Computed values

Q: What does r2SCAN-L give for rhombohedral RhNb<sub>4</sub> (space group R-3m)?
A: The computed energy band gap is 0.00 eV.

Q: What does r2SCAN+rVV10 give for cubic AlMn (1 1 0) (space group Pm-3m) (14.4 Å slab)?
A: The computed energy band gap is 0.00 eV.